PBEsol + dilute-defect thermodynamics run on WSi2 [#139], vacancy on the tungsten sublattice (remark: the same calculation in r2SCAN missed its lab check on diffusion in compounds; may not be converged with the cell's size) finished: E_f^eff (300 °C, stoichiometric) = 2.00 eV, effective defect formation energy E_f,eff from the local Arrhenius slope of concentration at 300 °C, off-stoichiometric with 0.2 at.% excess Si = 0.00 eV, effective defect formation energy E_f,eff from the local Arrhenius slope of concentration at 300 °C, off-stoichiometric with 0.2 at.% excess W = 5.26 eV